Computed values

Q: What does HSE06 with spin–orbit coupling give for n-type conduction in Ba3Sr3Sb2N2 (No. 194)?
A: The highest power factor over relaxation time (300 K) is 7.4 ×10¹⁰ W/(m K² s), the highest power factor over relaxation time (600 K) is 22 ×10¹⁰ W/(m K² s) and the highest power factor over relaxation time (900 K) is 38 ×10¹⁰ W/(m K² s).

Q: What does HSE06 with spin–orbit coupling give for mobile holes (h⁺) in Ag2CdSiTe2Se2 (No. 5)?
A: The highest power factor over relaxation time (with a coefficient of at least 100 microvolt per K, 300 K) is 14 ×10¹⁰ W/(m K² s).

Q: What does r²SCAN with spin–orbit coupling give for mobile holes (h⁺) in CaAu2F12 (No. 5) (remark: The holes are so heavy that they may hop rather than move in bands, which the calculation assumes)?
A: The highest power factor over relaxation time (300 K) is 4.9 ×10¹⁰ W/(m K² s), the highest power factor over relaxation time (600 K) is 3.8 ×10¹⁰ W/(m K² s) and the highest power factor over relaxation time (900 K) is 3.0 ×10¹⁰ W/(m K² s).

Task: estimate the r²SCAN with spin–orbit coupling result for holes in Heusler LiAg2In (Fm-3m) (remark: The undoped crystal's own electrons and holes change the coefficient by 10 μV/K or more up to 10²¹ per cm³ at 300 K, up to 10²¹ at 600 K and up to 10²¹ at 900 K, and the second set's often at heavier doping and lower temperature too. Those values hang on the overlap, and on giving electrons and holes the same relaxation time. r2SCAN can close a real gap).
Answer: highest power factor over relaxation time (300 K) 0.0059 ×10¹⁰ W/(m K² s), highest power factor over relaxation time (600 K) 0.022 ×10¹⁰ W/(m K² s) and highest power factor over relaxation time (900 K) 0.051 ×10¹⁰ W/(m K² s)

Task: estimate the HSE06 with spin–orbit coupling result for electrons in BaSr3Sb2O (I4mm).
Answer: highest power factor over relaxation time (300 K) 2.6 ×10¹⁰ W/(m K² s), highest power factor over relaxation time (600 K) 6.9 ×10¹⁰ W/(m K² s) and highest power factor over relaxation time (900 K) 12 ×10¹⁰ W/(m K² s)

Task: estimate the HSE06 with spin–orbit coupling result for electrons in SrAgScSe3 (P21/m).
Answer: highest power factor over relaxation time (300 K) 4.5 ×10¹⁰ W/(m K² s), highest power factor over relaxation time (600 K) 11 ×10¹⁰ W/(m K² s) and highest power factor over relaxation time (900 K) 17 ×10¹⁰ W/(m K² s)

Task: estimate the HSE06 with spin–orbit coupling result for mobile holes (h⁺) in Pb3Zr2TiO9 (No. 8).
Answer: highest power factor over relaxation time (300 K) 7.6 ×10¹⁰ W/(m K² s), highest power factor over relaxation time (600 K) 20 ×10¹⁰ W/(m K² s) and highest power factor over relaxation time (900 K) 40 ×10¹⁰ W/(m K² s)

Q: What does HSE06 with spin–orbit coupling give for electrons in Sr3InP3 (Pnma)?
A: The highest power factor over relaxation time (300 K) is 6.2 ×10¹⁰ W/(m K² s), the highest power factor over relaxation time (600 K) is 18 ×10¹⁰ W/(m K² s) and the highest power factor over relaxation time (900 K) is 28 ×10¹⁰ W/(m K² s).

Q: What does HSE06 with spin–orbit coupling give for n-type conduction in LaCuOTe (No. 129)?
A: The highest power factor over relaxation time (with a coefficient of at least 100 microvolt per K, 300 K) is 22 ×10¹⁰ W/(m K² s).

Task: estimate the HSE06 with spin–orbit coupling result for n-type conduction in ordered ZnTe0.5Se0.5 (No. 156).
Answer: highest power factor over relaxation time (300 K) 1.5 ×10¹⁰ W/(m K² s), highest power factor over relaxation time (600 K) 4.2 ×10¹⁰ W/(m K² s) and highest power factor over relaxation time (900 K) 7.5 ×10¹⁰ W/(m K² s)

Q: What does r²SCAN with spin–orbit coupling give for holes in GaGeS (R-3m) (remark: The undoped crystal's own electrons and holes change the coefficient by 10 μV/K or more up to 10¹⁸ per cm³ at 600 K and up to 10¹⁹ at 900 K, and the second set's often at heavier doping and lower temperature too. Those values, of which some even have their sign reversed, hang on the gap, and on giving electrons and holes the same relaxation time. r2SCAN usually makes a gap too narrow. HSE06 gives these bands a gap of 0.67 eV)?
A: The highest power factor over relaxation time (300 K) is 4.7 ×10¹⁰ W/(m K² s), the highest power factor over relaxation time (600 K) is 14 ×10¹⁰ W/(m K² s) and the highest power factor over relaxation time (900 K) is 23 ×10¹⁰ W/(m K² s).

Task: estimate the r²SCAN with spin–orbit coupling result for electrons in Rb3AlO3 (C2/m).
Answer: highest power factor over relaxation time (300 K) 2.6 ×10¹⁰ W/(m K² s), highest power factor over relaxation time (600 K) 7.3 ×10¹⁰ W/(m K² s) and highest power factor over relaxation time (900 K) 13 ×10¹⁰ W/(m K² s)